α-cristobalite SiO2(101) with 4.9 single silanols per nm², surface O atom (bonded to Si, and to Al of the adsorbate; 0.4 Å below the adsorbate-free surface's top heavy atom; one of 2 alike) beside the adsorbed product of the step O-H* + O-AlCl2* → (O)2AlCl* + HCl (earlier: AlCl3 monomer binds at O-H and loses Cl as HCl), coverage 0.61 per nm² by r²SCAN+rVV10 (remark: the product may have lower forms) -> d(O–Si) 1.61 Å, interatomic distance of the O-Al bond (substrate to adsorbate) 1.74 Å